1. TiHf<sub>2</sub>SiC<sub>4</sub> (No. 156): vdW-DF3-opt1 (remark: doubtful: it includes the strain energy of another functional's geometry) enthalpy of formation -0.19 eV/atom
2. Co<sub>2</sub>Ir<sub>2</sub>NbTi (No. 38): DFT-r2SCAN calculated density 13.26 g/cc, nearest-neighbor distance averaged over all atoms 2.487 angstrom, average nearest-neighbor distance around Nb (CN = 11) 2.649 angstrom, average nearest-neighbor distance around Ti (CN = 11) 2.642 angstrom
3. Al<sub>3</sub>PdTa<sub>2</sub> (No. 194): EAM (force field) (remark: doubtful: it relaxed to a cell whose proportions differ from the given one's by over 8%) C<sub>44</sub> 20.70 GPa, polycrystalline Poisson's ratio ν (Hill average) 0.402, aggregate compressional wave velocity V<sub>P</sub> 4.370 km s⁻¹, polycrystalline transverse sound velocity 1.768 km s⁻¹, Debye temperature (elastic) 232.2 K
4. A15 InNb<sub>3</sub>, Hg dopant on an In site (Hg<sub>In</sub>), site fraction 1/8: M06-SX density of electronic states g(E) within roughly 0.4 eV on either side of the Fermi level 0.887 states/eV per atom
5. PtY<sub>2</sub>Si(0 1 0) slab (No. 38), slab thickness = 9.9 Å: TASK density of electronic states g(E) within roughly 0.2 eV on either side of the Fermi level 0.652 states/eV per atom
6. PdPt7Te12 (Pm): PET-OMat-S (machine-learned potential) V/N 25.1 A^3/atom
7. Al2PAs, (110) film, about 8 Å thick, with Sb for the outermost As: optB88-vdW calculated direct band gap 1.577 eV
8. RuTaGe(11-20) slab (No. 187), slab thickness = 4.3 Å: DFT-r2SCAN work function φ 4.57 eV
9. TlHgCl(1 0 0) slab (No. 129), slab thickness = 4.4 Å: TASK E<sub>vac</sub> − E<sub>CBM</sub> 1.74 eV
10. In<sub>2</sub>CuPSe<sub>2</sub>(1 0 0) slab (No. 119), slab thickness = 6.2 Å: HSE12 ionization potential 4.80 eV
11. Al<sub>2</sub>S<sub>3</sub>(1 0 0) slab (No. 12), slab thickness = 22.3 Å: GW (G0W0@r2SCAN) calculated E<sub>gap</sub> 3.31 eV [lab value: bulk Al2S3 (α, P61): band gap = 4.1 eV (300 K)]
12. Ti<sub>2</sub>Hf<sub>3</sub>N<sub>5</sub> (No. 139), Pb dopant on a Hf site (Pb<sub>Hf</sub>) (site 2 of 2), site fraction 1/15: HSEsol density of electronic states g(E) within roughly 0.4 eV on either side of the Fermi level 0.306 states/eV per atom